{"compound": "rearranged form of bare monoclinic HfO2(001), then modified (added HCl: 5.7 per nm²)", "system": "recoil ejection of HfCl from the surface, kick along the outward normal to the group HfCl as a whole, which has 5 Hf-O and 1 Hf-Cl bonds to the surface and whose Hf lies 2.21 Å below the highest atom, 1.06 nm² cell at 0 K, one trajectory after a recoil of 15.44 eV, the departing fragment being the kicked atoms with any ligands that hung on them, less any that have broken away", "method": "r2SCAN molecular dynamics", "remark": "may be off, as the trajectory didn't conserve energy well", "force pulling the departing fragment back (at 14.8 fs) [eV/Å]": 5.93, "force pulling the departing fragment back (at 29.8 fs) [eV/Å]": 4.82, "force pulling the departing fragment back (at 46.3 fs) [eV/Å]": 4.17, "force pulling the departing fragment back (at 65.8 fs) [eV/Å]": 4.76, "force pulling the departing fragment back (at 89.49 fs) [eV/Å]": 3.49, "force pulling the departing fragment back (at 117.97 fs) [eV/Å]": 4.11}